glassy As23Se77 by r2SCAN with HSE06's shift (remark: a learned potential made the glass; this method failed a lab check: Tauc gap, between like materials) → calculated Tauc bandgap Eg 1.61 eV
glassy 66.7Al2O3–23.8B2O3–9.5ZrO2 (mol%) by r2SCAN with HSE06's shift (remark: a learned potential made the glass) → calculated Tauc bandgap Eg 5.65 eV, index of refraction at 633 nm 1.680
amorphous Nb48Hf26Y20Zr6 oxide by r2SCAN with HSE06's shift (remark: a learned potential made the glass) → calculated Tauc bandgap Eg 4.50 eV, index of refraction at 633 nm 2.121
glassy As40S60 by r2SCAN with HSE06's shift (remark: a learned potential made the glass; this method failed a lab check: Tauc gap, between like materials) → calculated Tauc bandgap Eg 2.00 eV